Simulation summary

dissociation of adsorbed CH3C(CH3)C(CH3)CH3 into CH3C(CH2)C(CH3)CH3* and H* on Al-terminated RuAl(100) / harmonic transition-state theory on optB88-vdW//rev-vdW-DF2 (remark: the same calculation in rev-vdW-DF2 missed its lab check on barriers) / log10 k_fwd (s⁻¹) at 200 °C: 3.5 / log10 k_fwd (s⁻¹) at 300 °C: 5.2 / log10 k_fwd (s⁻¹) at 400 °C: 6.3 / log₁₀(k_−1/s⁻¹), reverse step, per site with θ = 1 for each reacting adsorbate, T = 300 °C: 0.7 / log10 γ at 300 °C, γ = reaction probability per gas-surface collision: -7.1